Relaxed structures from a DFT study of the aqueous cleavage of the Si-O bond of Si(GeH3)3-OH (a cluster model of SiGe) by H3PO4; 3 further explicit waters

They can include metastable forms and fragments. Learned potentials proposed many of the starting structures.

The reactants' complex (3 Ge, 19 H, 8 O, 1 P and 1 Si atoms, singlet), relaxed in B3LYP-D4 in a continuum of water:
32
pbc="F F F"
Ge -3.016 -1.485 2.413
Si -0.783 -1.063 1.652
Ge 0.642 -2.938 2.054
Ge 0.054 0.916 2.724
O -0.804 -0.846 -0.02
O 2.052 0.968 -0.336
P 2.531 -0.245 -1.209
O 1.248 -1.084 -1.574
O 3.608 -1.001 -0.533
O 3.041 0.295 -2.603
O -2.183 1.33 -0.796
O 0.282 2.443 -1.457
O 1.161 1.591 -3.977
H -3.024 -1.746 3.934
H -3.627 -2.715 1.707
H -3.93 -0.272 2.132
H 2.088 -2.643 1.61
H 0.141 -4.186 1.299
H 0.65 -3.253 3.564
H 1.593 0.934 2.816
H -0.508 1.022 4.159
H -0.399 2.168 1.942
H -1.341 -0.077 -0.351
H -2.639 1.759 -0.053
H 0.459 -1.004 -0.943
H 1.322 1.563 -0.751
H -0.619 2.096 -1.265
H 2.354 0.771 -3.156
H -2.86 1.215 -1.482
H 0.453 2.227 -2.4
H 0.575 1.007 -4.486
H 1.48 2.252 -4.613

The products' complex (3 Ge, 19 H, 8 O, 1 P and 1 Si atoms, singlet), relaxed in B3LYP-D4 in a continuum of water:
32
pbc="F F F"
Ge 3.132 0.306 -0.933
Si 1.474 -0.415 0.637
Ge 1.527 -2.785 0.929
Ge 1.692 0.722 2.735
O -1.935 -0.52 -3.442
O -2.235 0.662 -0.958
P -0.936 1.145 -0.401
O -1.055 2.053 0.86
O -0.09 2.031 -1.365
O -0.069 -0.111 -0.011
O 0.346 0.942 -3.629
O -3.753 -0.582 1.001
O -2.371 0.965 2.758
H 2.878 -0.327 -2.317
H 3.15 1.839 -1.088
H 4.519 -0.154 -0.437
H 0.413 -3.232 1.897
H 1.322 -3.499 -0.422
H 2.89 -3.207 1.512
H 3.008 0.268 3.401
H 0.522 0.361 3.673
H 1.736 2.252 2.559
H -2.131 -0.179 -2.537
H -3.261 -0.222 0.225
H -1.573 1.641 1.653
H 0.118 1.612 -2.287
H 1.132 0.376 -3.556
H -0.429 0.319 -3.668
H -3.541 -1.528 1.018
H -1.817 -1.476 -3.332
H -2.906 0.311 2.235
H -1.756 0.435 3.29

A reactant or product on its own (3 Ge, 11 H, 4 O, 1 P and 1 Si atoms, singlet), relaxed in B3LYP-D4 in a continuum of water:
20
pbc="F F F"
O -1.235 1.579 3.116
P -0.538 0.536 2.349
O -1.342 -0.81 2.11
O 0.808 0.149 3.09
O -0.173 0.944 0.893
Si 0.084 0.236 -0.646
Ge -2.059 -0.053 -1.668
Ge 1.227 -1.851 -0.335
Ge 1.443 1.825 -1.802
H -1.676 -1.248 2.914
H 1.343 -0.549 2.666
H -2.915 -1.055 -0.869
H -2.808 1.294 -1.742
H -1.865 -0.594 -3.098
H 0.241 -3.007 -0.077
H 2.056 -2.176 -1.593
H 2.181 -1.737 0.873
H 0.727 3.188 -1.878
H 2.789 2.009 -1.073
H 1.713 1.32 -3.232
